First-principles data

a-GaZnO (Ga:Zn = 5:1), O atom (neighbours Ga at 1.85 Å (which has 4 O), Ga at 1.86 Å (4 O), Ga at 1.92 Å (4 O); 2.78 Å from the defect) at an O vacancy holding one H (charge +1; as H on metal; the missing O was bonded to 2 Ga and 2 Zn; nearest metals Ga at 1.9 Å, Zn at 2.0 Å, Zn at 2.3 Å, Ga at 2.4 Å and Ga at 3.2 Å) by r2SCAN (remark: such values missed their lab check; a learned potential made the glass) -> ¹⁷O QCC (C_Q) 5.94 MHz, EFG asymmetry parameter η 0.54
amorphous In-Zn oxide (In:Zn = 1:3), O atom (bonded to 4 Zn; 3.46 Å from the defect) at interstitial H (charge -1; as H on metal; nearest metals Zn at 1.6 Å, Zn at 1.9 Å, In at 2.7 Å, Zn at 2.9 Å and Zn at 2.9 Å) by HSE06 on r2SCAN geometries (remark: such values missed their lab check; a learned potential made the glass; usually not the lowest form at this charge; includes a lasting rearrangement of the glass) -> ¹⁷O QCC (C_Q) -1.46 MHz
amorphous oxide with a metal composition of In:Ga:Zn = 4:2:3, O atom (bonded to 3 In; 3.66 Å from the defect) at an O vacancy holding one H (charge -1; as H on metal; the missing O was bonded to 1 In, 1 Ga and 1 Zn; nearest metals Zn at 1.8 Å, In at 1.8 Å, In at 2.8 Å, In at 2.9 Å and Ga at 3.1 Å) by LAK on r2SCAN geometries (remark: such values missed their lab check; a learned potential made the glass; metals trap two of the electrons, and in HSE06 such forms are almost never as stable as charge +1; the sign means little, as η is near 1) -> ¹⁷O QCC (C_Q) -3.85 MHz
amorphous In-Ga-Zn oxide (In:Ga:Zn = 2:2:1), O atom (bonded to 2 In and 1 Ga at 1.93 to 2.17 Å), defect-free, quenched sample 6 by r2SCAN (remark: such values missed their lab check; a learned potential made the glass) -> ¹⁷O QCC (C_Q) 4.95 MHz, EFG asymmetry parameter η 0.50
amorphous InGaZnO4 (cooled at 270 K/ps), O atom (bonded to 1 In, 1 Ga and 1 Zn at 1.83 to 2.13 Å), defect-free, quenched sample 1 by r2SCAN with semicore states (remark: such values missed their lab check; a learned potential made the glass) -> ¹⁷O QCC (C_Q) 5.23 MHz
amorphous In-Ga oxide (In:Ga = 3:1), O atom (bonded to 4 In; 2.51 Å from the defect) at an O vacancy holding two H (charge 0; as two H on metals; the missing O was bonded to 2 In and 2 Ga; nearest metals Ga at 2.1 Å, In at 2.1 Å, Ga at 2.2 Å, In at 2.5 Å and Ga at 3.3 Å) by HSE06 on r2SCAN geometries (remark: such values missed their lab check; a learned potential made the glass) -> ¹⁷O QCC (C_Q) 1.19 MHz
amorphous oxide with a metal composition of In:Ga:Zn = 5:1:3, O atom (bonded to 4 In at 2.16 to 2.30 Å), defect-free, quenched sample 2 by HSE06 on r2SCAN geometries (remark: such values missed their lab check; a learned potential made the glass; the sign means little, as η is near 1) -> ¹⁷O QCC (C_Q) -1.68 MHz
a-GaZnO (Ga:Zn = 1:5), O atom (bonded to 1 Ga and 2 Zn; 3.93 Å from the defect) at interstitial H (charge +1; as a hydroxyl; nearest metals Zn at 2.4 Å, Zn at 2.4 Å, Zn at 2.6 Å, Zn at 2.8 Å and Zn at 2.8 Å) by LAK on r2SCAN geometries (remark: such values missed their lab check; a learned potential made the glass; includes a lasting rearrangement of the glass) -> ¹⁷O QCC (C_Q) 5.00 MHz
amorphous oxide with a metal composition of In:Ga:Zn = 1:1:2, O atom (bonded to 1 In and 2 Ga; 2.88 Å from the defect) at an O vacancy (charge +2; the missing O was bonded to 2 Ga and 1 Zn; nearest metals Zn at 1.9 Å, Ga at 2.2 Å, Zn at 2.5 Å, Zn at 2.6 Å and Ga at 2.9 Å) by LAK on r2SCAN geometries (remark: such values missed their lab check; a learned potential made the glass; includes a lasting rearrangement of the glass) -> ¹⁷O QCC (C_Q) 4.57 MHz
amorphous oxide with a metal composition of In:Ga:Zn = 3:1:2, O atom (bonded to 1 In and 3 Zn; to 1 Ga and 3 Zn without the defect; 2.61 Å from the defect) at an O vacancy (charge +2; the missing O was bonded to 1 In, 2 Ga and 1 Zn; nearest metals Zn at 2.0 Å, In at 2.1 Å, Ga at 2.2 Å, Ga at 2.3 Å and In at 3.7 Å) by HSE06 on r2SCAN geometries (remark: such values missed their lab check; a learned potential made the glass; includes a lasting rearrangement of the glass) -> ¹⁷O QCC (C_Q) 4.74 MHz
amorphous oxide with a metal composition of In:Ga:Zn = 3:1:1, O atom (bonded to 3 In and 1 Zn at 2.10 to 2.40 Å), defect-free, quenched sample 4 by LAK on r2SCAN geometries (remark: such values missed their lab check; a learned potential made the glass) -> ¹⁷O QCC (C_Q) 3.29 MHz
a-GaZnO (Ga:Zn = 1:1), O atom (bonded to 1 Ga and 2 Zn at 1.79 to 1.95 Å), defect-free, quenched sample 2 by LAK on r2SCAN geometries (remark: such values missed their lab check; a learned potential made the glass; the sign means little, as η is near 1) -> ¹⁷O QCC (C_Q) -4.48 MHz